First-principles data

CaCuMg5Zn (C2/m, No. 12) was studied in r²SCAN, where its ρ equals 2.733 g/cc, its mean NN distance equals 2.785 angstrom, its a equals 9.265 angstrom, its lattice parameter b equals 10.48 angstrom, its c equals 8.085 angstrom and its lattice angle β of the conventional cell equals 115.9 degrees.
Within HSE06+D3, C12H10Br2ZnN2O4 (P-1, No. 2) is found to have a ρ of 2.246 g/cc, a mean NN distance of 1.261 angstrom, an a of 3.726 angstrom, a lattice parameter b of 6.849 angstrom, a c of 14.01 angstrom and a ⟨d⟩ from the Br site to its 5 NNs of 2.696 angstrom.
Within HSE06+D3, Rn (P6_3/mmc, No. 194) is found to have a ρ of 4.799 g/cc, a mean NN distance of 4.766 angstrom, an a of 4.766 angstrom, a c of 7.811 angstrom and a shortest distance between radon and a neighbouring atom of 4.766 angstrom.
AgSnAs (C2) was studied in r²SCAN, where its ρ equals 6.611 g/cc, its mean NN distance equals 2.558 angstrom, its a equals 7.593 angstrom, its lattice parameter b equals 6.661 angstrom, its c equals 6.760 angstrom and its lattice angle β of the conventional cell equals 117.6 degrees.
SnGeS4 (P-42c) was studied in GGA-PBEsol, where its ρ equals 3.584 g/cc, its mean NN distance equals 2.265 angstrom, its a equals 5.613 angstrom, its c equals 9.400 angstrom and its ⟨d⟩ from the S site to its 2 NNs equals 2.328 angstrom.
Within GGA-PBEsol, O5Ta2 (Cmmm, No. 65) (P2/m starting geometry) is found to have a ρ of 7.584 g/cc, a mean NN distance of 1.936 angstrom, an a of 3.845 angstrom, a lattice parameter b of 13.02 angstrom, a c of 3.866 angstrom and a shortest distance between tantalum and a neighbouring atom of 1.903 angstrom. When O5Ta2 (phase not stated) is measured, the density is 8.2 g/cm³ (printed as specific gravity).
Co4Fe2Pd3 (C2/m, No. 12) was studied in GGA-PBEsol, where its ρ equals 10.08 g/cc, its mean NN distance equals 2.484 angstrom, its a equals 10.92 angstrom, its lattice parameter b equals 3.617 angstrom, its c equals 5.832 angstrom and its lattice angle β of the conventional cell equals 107.5 degrees.
Si4Ti3V2 (P2_1/c, No. 14) was studied in r²SCAN, where its ρ equals 4.597 g/cc, its mean NN distance equals 2.453 angstrom, its a equals 6.570 angstrom, its lattice parameter b equals 6.593 angstrom, its c equals 6.324 angstrom and its lattice angle β of the conventional cell equals 109.3 degrees.
Within r²SCAN, CdCoRhTa (I-4m2, No. 119) is found to have a ρ of 12.64 g/cc, a mean NN distance of 2.702 angstrom, an a of 4.176 angstrom, a c of 6.859 angstrom and a ⟨d⟩ from the Cd site to its 12 NNs of 2.785 angstrom.
Within GGA-PBEsol, Ge2IrNi3 (P3m1, No. 156) is found to have a ρ of 11.53 g/cc, a mean NN distance of 2.387 angstrom, an a of 4.038 angstrom, a c of 10.47 angstrom and a mean radius of the first coordination shell around the iridium site of 2.595 angstrom.
Mo2S12Y5 (C2/m, No. 12) was studied in r²SCAN, where its ρ equals 3.919 g/cc, its mean NN distance equals 2.549 angstrom, its a equals 14.86 angstrom, its lattice parameter b equals 6.902 angstrom, its c equals 8.855 angstrom and its lattice angle β of the conventional cell equals 107.7 degrees.
Within HSE, LaWN3 (C2/m) is found to have a ρ of 7.638 g/cc, a mean NN distance of 1.988 angstrom, an a of 14.20 angstrom, a lattice parameter b of 3.660 angstrom, a c of 6.105 angstrom and a lattice angle β of the conventional cell of 91.12 degrees.
CuIn4SSb4 (R3m, No. 160) was studied in r²SCAN, where its ρ equals 5.485 g/cc, its mean NN distance equals 2.679 angstrom, its a equals 4.493 angstrom, its c equals 54.14 angstrom and its ⟨d⟩ from the Cu site to its 4 NNs equals 2.601 angstrom.
rock-salt InTe (ε_[110] = +2%, uniaxial) was studied in r²SCAN, where its ρ equals 6.613 g/cc, its mean NN distance equals 3.094 angstrom, its shortest Te–neighbor distance in the first coordination shell equals 3.094 angstrom, its longest Te bond length in the first coordination shell equals 3.137 angstrom and its average Poisson strain equals -0.680 %. Experimentally, unstrained InTe (I4/mcm) has a density of 6.29 g/cm³ (298 K).
CuTa4Ti5 (P4/mmm, No. 123) was studied in GGA-PBEsol, where its ρ equals 10.45 g/cc, its mean NN distance equals 2.755 angstrom, its a equals 3.189 angstrom, its c equals 16.04 angstrom and its ⟨d⟩ from the Cu site to its 8 NNs equals 2.701 angstrom.
Within GGA-PBEsol, BaCeFeO6Sr (F-43m, No. 216) is found to have a ρ of 6.376 g/cc, a mean NN distance of 2.109 angstrom, an a of 8.136 angstrom and a ⟨d⟩ from the Ce site to its 6 NNs of 2.190 angstrom.